Computed values

Formula	Symmetry	Case	Method	Remark	Result
AuCuSn₂(010) slab	Pnnm	10.9 Å thick film	PBEsol	-	surface energy 0.77 J m-2
ordered Ba₀.₅Ca₀.₅BiS₂F	-	two-dimensional crystal	LDA	-	E_vac − E_VBM 5.60 eV
Zn4SeS3	P-43m	-	PBE+U	doubtful: it includes the strain energy of another functional's geometry	mixing enthalpy with respect to F4̄3m ZnSe and F4̄3m ZnS 7.483 meV per atom
NbAsP	C2/m	neutral Nb_P center, 36-atom host supercell, chemical potentials taken from the elemental phases	PBEsol	-	defect formation enthalpy ΔH_f 2.06 eV